Calculated properties

Crystal & Space group & System & Theory & Remark & Result \\
\hline
BaBe2N2 & I4/mcm & - & LAK & doubtful & hole eff. mass (directional harmonic avg.) 2.159 m_e \\
tin hafnium oxide (SnHfO4) & Cmmm & on the lattice of SnGeO4 & r2SCAN meta-GGA & - & calculated minimum vertical band gap 4.008 eV \\
antifluorite K2Te & - & +1% biaxial strain in the (001) plane & HSE06 hybrid DFT & - & calculated E_gap 2.9 eV \\
intermetallic TaWNbRu & F-43m & - & DFT (PBEsol) & - & D_calc 14.65 g/cc; mean distance to the closest neighbouring atom 2.740 Å; a-axis length 6.328 Å; ⟨dNN⟩ (Nb site, 8-fold coordination) 2.740 Å \\